Simulation summary

compound; space group; system; method; result; lab value
MgCd3Zn4O8; Pm; -; DFT (PBEsol); E_form -1.43 eV per atom; -
HfHg6Mg; #187; uniaxial [0001] strain of -2.25%; r2SCAN meta-GGA; mean transverse strain ε_trans 0.982 %; -
AsLa; #216; -; RPBE; E_form -1.14 eV per atom; AsLa (NaCl structure, Fm-3m): formation enthalpy = -73 kcal/mol
rock-salt ClRb; -; at 0.5 GPa; r2SCAN meta-GGA; "a-axis length 6.551 Å; mass density 2.857 g cm⁻³; average nearest-neighbor distance 3.275 Å; shortest Cl–X distance (X in the first shell) 3.275 Å; maximum first-shell bond length around chlorine 3.275 Å; relative change in volume ΔV/V0 -2.714 %"; "ClRb (cubic, Fm-3m) at ambient pressure: density = 2.76 g/cm³ (298 K); ClRb (rock-salt, Fm-3m) at ambient pressure: a = 6.58 Å (298 K)"